Simulation summary

formula  space group  functional  result
TlLaBr  P-3m1, no. 164  r2SCAN+rVV10  heat of formation -1.29 eV/atom
Sc3RhIr2  P4/mmm, no. 123  r2SCAN  density of states at the Fermi level 0.22 per eV per atom
MgAg9Al2  P4/mmm, no. 123  r2SCAN  unscreened Drude plasma energy 7.66 eV; unscreened plasma energy (minimum over polarisation directions) 7.18 eV; plasmonic quality factor −ε_1/ε_2 at 633 nm 2.1; solar absorptance at zero transmittance 17 %; luminous transmittance T_lum for a 10 nm thin film 43 %; width of the photon-energy range with hyperbolic dispersion 0.00 eV
Pt5InGa  P4/mmm, no. 123  r2SCAN  total DOS at the Fermi energy calculated with SOC 0.64 per eV per atom
Ti2V2Mo3  R-3m  r2SCAN  Drude plasma energy ħΩ_p 4.60 eV; Fermi velocity v_F (rms) 3.72 ×10⁵ m/s; ρ·λ 9.70 ×10⁻¹⁶ Ω m²; smallest intraband plasma frequency 4.37 eV; maximum plasma frequency 4.72 eV; best-axis ρλ 9.28 ×10⁻¹⁶ Ω m²
PaTl3Po4  Cmmm, no. 65  r2SCAN+rVV10  Pa 6d orbital occupancy per atom 2.8; normalized first moment of the occupied Pa 6d projected density of states about the VBM -3.13 eV; Pa 5f orbital occupancy per atom 1.6; normalized first moment of the occupied Pa 5f projected density of states about the VBM -1.28 eV; Tl 6s orbital occupancy per atom 1.9; normalized first moment of the occupied Tl 6s projected density of states about the VBM -5.37 eV
Mn2RhS6  C2/m, no. 12  r2SCAN+rVV10  avg. Bader vol. (Mn) 8.9 Å3; avg. Bader vol. (Rh) 13.4 Å3; avg. Bader vol. (S) 22.0 Å3
La6GeBi2Te3  C2/m  r2SCAN+rVV10  Drude plasma energy ħΩ_p 3.12 eV; Fermi velocity v_F (rms) 5.89 ×10⁵ m/s; ρ·λ 30.6 ×10⁻¹⁶ Ω m²; smallest intraband plasma frequency 3.04 eV; maximum plasma frequency 3.19 eV; best-axis ρλ 28.9 ×10⁻¹⁶ Ω m²